crystal	space group	method	result
Mo(O2)F5	Immm	r²SCAN+rVV10	O–O nearest-neighbor distance 1.21 angstrom; nearest-neighbour bond length d(Mo–F) 1.84 angstrom
Cs2PbCo3F12	P-1	r²SCAN+U	nearest-neighbour bond length d(Co–F) 1.85 angstrom; nearest-neighbour bond length d(Pb–F) 2.38 angstrom; nearest-neighbour bond length d(Cs–F) 3.00 angstrom
Cs₃Cr₂Br₇	#139	r²SCAN+U+rVV10	nearest-neighbour bond length d(Cr–Br) 2.61 angstrom; nearest-neighbour bond length d(Cs–Br) 3.60 angstrom
Na₃TiIr₃S₈	#166	DFT (r2SCAN)	nearest-neighbour bond length d(Ir–S) 2.38 angstrom; nearest-neighbour bond length d(Ti–S) 2.47 angstrom; nearest-neighbour bond length d(Na–S) 2.85 angstrom
BaPbSnBr₆	#102	r²SCAN+rVV10	nearest-neighbour bond length d(Sn–Br) 2.96 angstrom; nearest-neighbour bond length d(Pb–Br) 3.01 angstrom; nearest-neighbour bond length d(Ba–Br) 3.16 angstrom
MoMn₄Ru	#216	DFT (r2SCAN)	Mn–Mn nearest-neighbor distance 2.40 angstrom; nearest-neighbour bond length d(Mn–Ru) 2.83 angstrom; nearest-neighbour bond length d(Mo–Mn) 2.83 angstrom
C₂₂H₃₂N₄O₄	#2	r²SCAN+rVV10	nearest-neighbour bond length d(H–N) 1.02 angstrom; nearest-neighbour bond length d(H–O) 1.04 angstrom; nearest-neighbour bond length d(C–H) 1.08 angstrom; nearest-neighbour bond length d(C–O) 1.24 angstrom; C–C nearest-neighbor distance 1.38 angstrom
Sr₂PtGa₄Ge₃	#115	DFT (r2SCAN)	nearest-neighbour bond length d(Ga–Ge) 2.58 angstrom; nearest-neighbour bond length d(Pt–Ga) 2.58 angstrom; nearest-neighbour bond length d(Sr–Pt) 3.36 angstrom